{"compound": "Cd5HgS6", "space_group": "P3m1", "system": "neutral antisite Hg on the Cd sublattice (site 3 of 5), pure-element reservoirs, 36-atom supercell", "method": "r2SCAN", "formation enthalpy [eV]": 1.22}
{"compound": "HZO", "space_group": "Pc", "system": "neutral O vacancy (site 4 of 4), pure-element reservoirs, 24-atom supercell", "method": "MACE-MPA-0 (machine-learned potential)", "formation enthalpy [eV]": 6.32}
{"compound": "romarchite (stannous oxide)", "system": "neutral O vacancy, in-plane strain: -0.75% biaxial, plane: (001), cell size: 32 atoms, μ_O at the O-rich limit", "method": "rVV10", "remark": "doubtful: it includes the strain energy of another functional's geometry", "formation enthalpy [eV]": 4.02}
{"compound": "ZnSnN2", "space_group": "P-6m2", "system": "neutral Sn interstitial, 32-atom cell, from the pure elements", "method": "PBE", "formation enthalpy [eV]": 4.16}
{"compound": "ScCu2N2Cl", "space_group": "P-6m2", "system": "neutral Cl vacancy, pure-element reservoirs, 24-atom supercell", "method": "LDA", "remark": "doubtful: it includes the strain energy of another functional's geometry", "formation enthalpy [eV]": 1.53}
{"compound": "CuAl7", "space_group": "R-3m", "system": "neutral Cu vacancy, 32-atom cell, Al-rich", "method": "MACE-MPA-0 (machine-learned potential)", "formation enthalpy [eV]": 0.58}
{"compound": "CdHgTe2", "space_group": "Cm", "system": "neutral Cd vacancy (site 1 of 3), 36-atom cell, from the pure elements", "method": "r2SCAN", "remark": "doubtful: it includes the strain energy of another functional's geometry", "formation enthalpy [eV]": 2.22}
{"compound": "InGaSSe", "space_group": "P-6m2", "system": "neutral Se vacancy, pure-element reservoirs, 32-atom supercell", "method": "PBEsol+D3(BJ)", "remark": "doubtful: it includes the strain energy of another functional's geometry", "formation enthalpy [eV]": 1.93}